Computed values

## rhenium ditelluride [P-6m2, No. 187]
LDA (VWN) results
calculated energy band gap: 0.00 eV

## NaCdF3 [R3c], -2% uniaxial strain along [11-20]
HSE06 results
mean transverse strain ε_trans: 0.790 %

## Al2Se5 [C2/m]
rVV10 results
directionally averaged hole effective mass (harmonic mean): 0.816 m0

## C2 Ru1 Sc1 [P4/nmm, No. 129], at the lattice parameters of ScFeC2
HSE06 results
density of states N(E) averaged over approximately E_F ± 0.2 eV: 0.287 states/eV per atom
Voigt–Reuss–Hill shear modulus: 112.3 GPa
aggregate Young's modulus Y (VRH): 299.8 GPa
second-order elastic constant C11: 492.2 GPa
second-order elastic constant C12: 304.2 GPa
second-order elastic constant C13: 159.4 GPa

## Pt1 Ru2 Sc3 [P4/mmm, No. 123]
LDA results
density of states N(E) averaged over approximately E_F ± 0.2 eV: 0.447 states/eV per atom

## F1 H1 I2 K1 V1 [Pmmm, No. 47]
PBEsol results
total magnetic moment per atom: 0.33 μB/atom

## Ge1 Mn2 Ni3 [P6_3/mmc, No. 194]
PET-OMat-S (machine-learned potential) results
second-order elastic constant C44: 40.86 GPa
Hill-averaged Poisson ratio: 0.299
isotropic aggregate V_P: 5.235 km/s
transverse sound velocity v_t of the polycrystalline aggregate: 2.801 km/s
Debye temperature (elastic): 400.6 K

## Pb4 S3 Se2 Sn1 [I4/mmm, No. 139], (110) plane strained biaxially by +3.6%
r2SCAN results
volume: 29.3 Å^3/atom

## Ba2 Ga1 Mg4 Sn3 [P-4m2, No. 115], uniaxial strain ε = +0.5% along [001]
v2-sregTM results
density of states N(E) averaged over approximately E_F ± 0.2 eV: 0.379 states/eV per atom

## Cr1 Ni3 [Pmmm, No. 47], (001) plane strained biaxially by +1.5%
PBEsol results
remark: doubtful: the cells may be in different spin or electronic states, so their differences needn't come from the stated change
density of states N(E) averaged over approximately E_F ± 0.2 eV: 1.309 states/eV per atom

## Hg1 Mn1 S1 Se1 [P3m1, No. 156]
MACE-MPA-0 (machine-learned potential) results
remark: not the ground state
B_0: 44 GPa

## Pt3 V1 [P6_3/mmc, No. 194], spins antiparallel between neighbouring (0001) planes
HSE06 results
density of states N(E) averaged over approximately E_F ± 0.2 eV: 0.714 states/eV per atom
maximum spin magnetic moment on a single atom: 1.719 Bohr magnetons
energy relative to the solution obtained from ferromagnetic initial spins: -39.02 meV per V atom
experiment: Pt3 V1 (phase not stated): ordered moment = 1 μB (for V, 1.7 K, atomically ordered)

## Au5 Fe1 Pt1 Rh1 [Pmm2, No. 25]
HSE06 results
volume: 16.3 Å^3/atom

## ordered Mg0.5Hg0.5Se0.25Te0.75 [R3m, No. 160]
HSE06 results
calculated E_g (direct): 0.406 eV

## ordered Tl2Se2.5Te0.5 [I4/m, No. 87], pressurized to 2 GPa
r2SCAN results
relative volume variation: -4.635 %

## Nb8Sn3AuC4 [Imm2], at 1.5 GPa
LDA results
calculated energy band gap: 0.00 eV

## Mg1 O6 Sb1 V1 [Cm, No. 8]
HSE06 results
CBM effective mass: 3.36 m0

## As3 B5 P1 Sb1 [R3m, No. 160], (0001) plane strained biaxially by -1%
GFN1-xTB (tight binding) results
calculated E_g (direct): 1.654 eV

## ordered Cd0.6Zn0.4Se0.6Te0.4 [R3m, No. 160]
r2SCAN results
E_form: -0.45 eV atom⁻¹

## S1 Se1 Si1 [Pbcm, No. 57], Pbcm ordering, 67% unlike pairs
LDA results
remark: doubtful: it includes the strain energy of another functional's geometry
energy relative to the Pbcm ordering with 33% unlike pairs: 1.122 meV per atom

## Ga2 O6 Sr3 [I4/mmm, No. 139]
LAK results
directionally averaged hole effective mass (harmonic mean): 1.143 m0

## Cr1 S8 Ti1 Zr2 [P-3m1, No. 164]
rev-vdW-DF2 results
E_form: -1.35 eV atom⁻¹

## Br2 F4 Pb3 [P-3m1, No. 164]
SevenNet-l3i5 (machine-learned potential) results
remark: without LO-TO splitting
highest Γ-point phonon frequency: 273 cm-1

## Ge1 O6 Ta1 Y1 [P312, No. 149]
mBJ results
absorption edge at α = 10 μm⁻¹: 5.562 eV
optical reflectance for 589 nm light: 9.922 %
refractive index at 589 nm: 1.920
589 nm extinction coefficient: 0.000
refractive index at 193 nm: 2.162
193 nm extinction coefficient: 0.913

## As1 Sb2 Te1 [C2/m, No. 12]
r2SCAN results
minimum first-shell distance around As: 2.920 Å
maximum first-shell bond length around arsenic: 3.036 Å

## Hg5 Pt1 [P-62m, No. 189]
MACE-MPA-0 (machine-learned potential) results
remark: doubtful: it relaxed to a cell whose proportions differ from the given one's by over 8%
E_form: 0.17 eV atom⁻¹

## cubic nitrogen dioxide
HSE06+D3(BJ) results
calculated energy band gap: 4.37 eV

## Cr1 Fe1 O6 Sr4 [C2/m, No. 12], uniaxial strain ε = -1.6% along [001]
r2SCAN results
calculated energy band gap: 0.66 eV

## CdGa4Bi4Se [R3m], at 2 GPa
r2SCAN results
lattice parameter a: 4.410 Å
lattice constant c: 53.78 Å
mass density: 7.185 g/cm3
average nearest-neighbor distance: 2.649 Å
minimum first-shell distance around Se: 2.438 Å
maximum first-shell bond length around selenium: 2.701 Å

## CdCu6In [P-6m2]
r2SCAN results
remark: doubtful
density of states N(E) averaged over approximately E_F ± 0.2 eV: 0.339 states/eV per atom

## Ba2 Ni2 Pd2 Sb3 [I-4m2, No. 119]
PBEsol results
density of states N(E) averaged over approximately E_F ± 0.2 eV: 0.588 states/eV per atom
Voigt–Reuss–Hill shear modulus: 28.60 GPa
aggregate Young's modulus Y (VRH): 76.24 GPa
second-order elastic constant C11: 117.1 GPa
second-order elastic constant C12: 47.03 GPa
second-order elastic constant C13: 58.44 GPa

## Ba3 Ga1 In2 Mg3 [P-62m, No. 189], +3% biaxial strain parallel to (11-20), zero out-of-plane strain
AM05 results
density of states N(E) averaged over approximately E_F ± 0.2 eV: 0.989 states/eV per atom